Simulation summary

| Compound | Functional | Shortest distance across [Å] | Interface dipole [eV] |
|---|---|---|---|
| hexagonal Sc5Ge3 (0001) deposited on β-ZrMo2O8 (20-1) | r²SCAN+rVV10 | 2.02 | -3.13 |